Computed values

Formula; System; Method; Result
trifluoroacetylacetone (enol) adsorbed on Ru(0001), with a quarter layer of O in hcp hollows (2×2); coverage 0.99 per nm², intact; rev-vdW-DF2; shortest C-Ru bond length between adsorbate and surface 2.12 Å
CH2CCCCH2 adsorbate on Ru/Si-terminated RuSi(110) in the CsCl structure; -; rev-vdW-DF2; "minimum adsorbate–surface C–Ru distance 1.98 Å; minimum adsorbate–surface C–Si distance 1.94 Å; C–H bond length in the adsorbate 1.09 Å; d_max(C-C) within the adsorbate 1.43 Å"